crystal & space group & method & result \\
\hline
orthorhombic AsCaSbSrZn & Cmc2$_{1}$, No. 36 & r2SCAN+rVV10 & As 4s orbital occupancy per atom 1.8; arsenic 4s band centre (filled states only, valence band top at zero) -10.56 eV; As 4p orbital occupancy per atom 4.8; arsenic 4p band centre (filled states only, valence band top at zero) -2.22 eV \\
orthorhombic Ba$_{2}$In$_{6}$PdRh & Immm, No. 71 & DFT-r2SCAN & Ba 5p orbital occupancy per atom 5.9; barycentre of the filled part of the Ba 5p band referenced to the Fermi energy -14.41 eV; Rh 4d orbital occupancy per atom 8.5; barycentre of the filled part of the Rh 4d band referenced to the Fermi energy -2.88 eV; Pd 4d orbital occupancy per atom 9.3; barycentre of the filled part of the Pd 4d band referenced to the Fermi energy -4.07 eV \\
rhombohedral As$_{3}$Mn$_{2}$ & R$\bar{3}$c, No. 167 & DFT-r2SCAN & magnetic moment per atom 0.00 μB per atom \\
orthorhombic Ir$_{6}$Mg$_{5}$Nb & Immm, No. 71 & DFT-r2SCAN & N_4d(E$_{F}$) of Nb in states/(eV·Nb atom) 0.40; N_5d(E$_{F}$) of Ir in states/(eV·Ir atom) 0.34 \\
monoclinic AcC$_{2}$LiO$_{6}$ & C2/c, No. 15 & DFT-HSE06 & calculated smallest direct band-gap energy E$_{g}$,dir 7.26 eV; calculated E$_{g}$^SOC 7.19 eV; calculated spin-orbit-corrected direct band-gap energy 7.24 eV \\
tetragonal GeScTb & I4/mmm, No. 139 & DFT-r2SCAN & small-sphere absorption in water over the 400–700 nm range 16 μm²/μm³; small-sphere absorption in water over the 700–1350 nm range 4.7 μm²/μm³ \\
Sc3Ir5B2 & P4/mbm & DFT-r2SCAN & bulk modulus K 225 GPa \\
orthorhombic Al$_{2}$Ni$_{3}$ & Fdd2, No. 43 & DFT-r2SCAN & N_3d(E$_{F}$) of Ni in states/(eV·Ni atom) 0.56; N_3p(E$_{F}$) of Al in states/(eV·Al atom) 0.27 \\